## a Ge dangling bond (backed by two Ge and one O) near the interface of SiO2 on Ge(001), 0.6 Å into the Ge from interface 1, total charge 0, reaction: Ge• + HCl → Ge-Cl + H
HSE results
remark: one path at one site in one model; the released atom ends up bonded, not free; an end point may not be fully relaxed; may include a change elsewhere in the stack; the path dips below its start; not checked against measurements
energy of the initial state relative to the neutral dangling bond alone and HCl in the gas: 0.72 eV